DFT results

crystal	system	method	remark	E_ads of the molecule (negative = bound) [eV]
amorphous SiO2 with 4.1 OH per nm²	(cyclopentadienyl)trimethoxohafnium adsorbed on a full inhibitor layer of (dimethylamino)trimethylsilane (bound by SiMe3(NMe2) + H* → SiC3H9* + C2H7N; 2.8 per nm²), 1.45 nm² cell	optB88-vdW//r2SCAN+rVV10	not checked against measurements; one patch of a glass that a learned potential made; the slab has a lower form	-0.97